When CaO in Cmcm is calculated with MACE-MPA-0+D3(BJ) (machine-learned potential), the formation energy is -3.15 eV atom⁻¹. As measured, CaO (lime, Fm-3m) has a formation enthalpy of -635.09 kJ/mol (298 K, calorimetry).

We ran HSE06 on Be2PbTe4Zn in P3m1 and found that its formation energy is -0.38 eV atom⁻¹.

We ran PBEsol on AcAlK2Se4 in P2/m and found that its formation energy is -1.28 eV atom⁻¹.

When BaAuSi3 in I4mm is calculated with PBEsol, the formation energy is -0.47 eV atom⁻¹.

When Ca4O5Zn in I4 is calculated with HSE06, the formation energy is -2.64 eV atom⁻¹.

We ran BLYP on TiMoInC in P-6m2 and found that its formation energy is -0.39 eV atom⁻¹.

When PbSnSe2 in P4/nmm is calculated with HSE06, the formation energy is -0.50 eV atom⁻¹.

When AgCuGeHgSe4 in I-4 is calculated with N12, the formation energy is -0.20 eV atom⁻¹.

We ran r2SCAN+D4 on Cl4GaO4Tl3 in Fmm2 and found that its formation energy is -1.08 eV atom⁻¹.

We ran r2SCAN on CoGe4Ir3 in Pm and found that its formation energy is -0.26 eV atom⁻¹.

When Ag2Na2Se4Ti in C222 is calculated with HSE06 (remark: doubtful: it includes the strain energy of another functional's geometry), the formation energy is -0.90 eV atom⁻¹.

When ZrV3B8 in P6/mmm is calculated with TM, the formation energy is -0.86 eV atom⁻¹.

We ran LDA on BiSc3Se6 in Pm and found that its formation energy is -1.36 eV atom⁻¹.

We ran r2SCAN on Ga3In2P5 in I-4m2 and found that its formation energy is -0.44 eV atom⁻¹.

When InRhPdZn in F-43m is calculated with r2SCAN, the formation energy is -0.52 eV atom⁻¹.

When As2NbP2W in Cm is calculated with PET-OMAD-S (machine-learned potential), the formation energy is -0.47 eV atom⁻¹.

When S3SeSnZr in Cm is calculated with rVV10, the formation energy is -0.97 eV atom⁻¹.

When IrPbRhTi in I-4m2 is calculated with vdW-DF3-opt2, the formation energy is -0.31 eV atom⁻¹.

When SrSbAsO6 in P312 is calculated with OFR2, the formation energy is -1.88 eV atom⁻¹.

When CrMgTi2 in P4/mmm is calculated with RPA@r2SCAN, the formation energy is 0.08 eV atom⁻¹.

When CN3Ta4 in Pmm2 is calculated with mBEEF, the formation energy is -0.93 eV atom⁻¹.

When L21 InPd2Zr is calculated with HSE06, the formation energy is -0.88 eV atom⁻¹.

When In3NSb2 in I-4m2 is calculated with HSE06, the formation energy is 0.19 eV atom⁻¹.

When Na2GaF5 in P4/mmm is calculated with PBEsol, the formation energy is -2.63 eV atom⁻¹.